{"compound": "zinc-blende GaSb", "space_group": "F-43m", "system": "Ir on Ga's site", "method": "DD-RSH-CAM", "distance from the Ir atom to its nearest neighbour, Sb (charge -2) [Å]": 2.48, "displacement of the Ir atom from the lattice site (charge -2) [Å]": 0.11}